Computed values

Crystal	Symmetry	System	Theory	Remark	Result	experimental value
6R-TaSe2	R3m	Cr substituting for Ta (site 1 of 2), 1 in 8	rVV10	doubtful: the cells may differ in a second way, such as a distortion that only some of them made, so their differences needn't come from the stated change	density of states within about 0.4 eV of the Fermi level 0.496 states/eV per atom	-
Bi1 Sb1 Ti2	P2_1, #4	-	HSE12s	-	volume 20.1 Å³/atom	-
Al4 Pd1 Y5	P4/mmm, #123	neutral yttrium-on-aluminum antisite defect (8-fold site), 40-atom cell, from the pure elements	PET-OMat-S (machine-learned potential)	-	formation energy 1.45 eV	-
La2 O6 Sn1 Sr1	R3, #146	cerium incorporated on the lanthanum sublattice (site 2 of 2), 1 in 8	r2SCAN	-	net spin moment of the cell 1 μB; largest spin moment on one atom 0.940 μB	-
Ca2In3	Fdd2	(100) surface, 10.8 Å film	PBEsol	-	work function 3.38 eV	-
Cu2 Si1 Te3	Cm, #8	-	PBEsol	-	volume 25.7 Å³/atom	-
Ba3 Nb4 O15 Pb2	P3m1, #156	-	HSE06	-	formation energy -2.70 eV/atom	-
In1 S6 Sb3	P2_1/m, #11	-	HISS+SOC	-	calculated smallest direct gap 1.568 eV; hole mass (harmonic mean over directions) 0.918 m_e	-
Cl1 H2 Lu1 O2	P2_1/m, #11	neutral vacancy on the chlorine sublattice, 24-atom cell, from the pure elements	HSE06	-	formation energy 4.43 eV	-
Ag4 Al1 Ga1	Pm, #6	-	r2SCAN	-	density of states within about 0.4 eV of the Fermi level 0.279 states/eV per atom; energy of mixing from Ag2Al and Ag2Ga in the Cmmm structure 3.113 meV/atom	-
Al3 Co1 Ni1 Rh1	P3m1, #156	(11-20) facet, 8.2 Å film	optB88-vdW	-	density of states within about 0.2 eV of the Fermi level 0.429 states/eV per atom; largest spin moment on one atom 0.001 μB	-
Mo2 Ta1 W3	P4/mmm, #123	-	PBEsol	-	bulk modulus 289 GPa	-
CdTe	Pmmn	(001) surface, 13.8 Å film	r2SCAN+SOC	-	work function 4.51 eV	CdTe (F-43m): work function 5.5 eV (p-type, approximate)
Ca2 Co1 N2 Ni1	P4_2/mnm, #136	-	r2SCAN+rVV10	-	density of states within about 0.4 eV of the Fermi level 0.351 states/eV per atom; spin polarisation near the Fermi level 45.93 %; largest spin moment on one atom 1.263 μB	-
BaGa3Al	I4mm	-	PBEsol	-	bulk modulus 54 GPa	-
Au2 Ba4 O8 Sr1	I4/mmm, #139	-	r2SCAN	-	lattice constant a 8.554 Å; lattice constant c 6.987 Å	-
O7 Si2 Ti1 Y1	C2, #5	-	r2SCAN	-	largest spin moment on one atom 0.772 μB	-
Ga1 In1 Se2	P-6m2, #187	tin incorporated on the gallium sublattice (next to 1 In and 3 Se), 1 in 12	r2SCAN+rVV10	doubtful: it includes the strain energy of another functional's geometry	substitution energy 1.39 eV	-
C3 Ga2 Ti5	R-3m, #166	-	vdW-DF2	-	density of states within about 0.4 eV of the Fermi level 0.365 states/eV per atom	-
Cu1 In7 La2	P4mm, #99	-	r2SCAN+D3(BJ)	-	density of states within about 0.4 eV of the Fermi level 0.368 states/eV per atom	-
CaCuBi	P-62m	(10-10) surface, 12.4 Å film	r2SCAN	-	work function 2.48 eV	-
Mg5 Ni3 O8	R-3m, #166	neutral vacancy on the oxygen sublattice (next to 4 Mg and 2 Ni), 32-atom cell, from the pure elements	PBEsol	-	formation energy 4.79 eV	-
Br6 Ga2 Pb1	R3, #146	germanium incorporated on the gallium sublattice (site 1 of 2), 1 in 8	TM	-	net spin moment of the cell 0.998 μB; largest spin moment on one atom 0.251 μB	-
B2 O9 S2	C2, #5	two-dimensional crystal, 1 layer	HSE06+D3	-	cleavage energy 0.17 J/m2	-
Au1 Mg4 Pd5	P4/mmm, #123	-	PET-MAD-S 1.6 (machine-learned potential)	-	formation energy -0.63 eV/atom	-
Ca3 Ga3 Ge2 Rh1	P-62m, #189	-	PBEsol	-	lowest optical phonon at the zone centre (negative if imaginary) 98.33 cm⁻¹	-
FeNi5	Cmmm	(010) surface, 15.6 Å film	PBEsol	-	mean distance to the nearest neighbour 2.423 Å; distance between the film's outermost nuclei 13.73 Å; shortest distance between two atoms 2.389 Å	-
Mg1 Pd12 Sc3	P4/mmm, #123	neutral vacancy on the palladium sublattice (site 4 of 5), 32-atom cell	r2SCAN	-	mean outward shift of the defect site's first shell of neighbours -0.030 Å; largest shift of a host atom 0.059 Å	-
Li4MoO5	P-1	P substituting for O (site 2 of 5), 1 in 20	BEEF-vdW	doubtful: it includes the strain energy of another functional's geometry	substitution energy 6.60 eV	-
RhPtGe2	Pmn21	-	PBEsol	-	density of states within about 0.2 eV of the Fermi level 0.185 states/eV per atom	-
modified-fluorite ruthenium dioxide	-	silicon incorporated on the ruthenium sublattice, 1 in 8	r2SCAN+SOC	doubtful: it includes the strain energy of another functional's geometry	substitution energy -2.78 eV	-
In2AlAs2Sb	I-4m2	(100) surface, 8.6 Å film	HSE06	-	surface energy 0.52 J/m2	-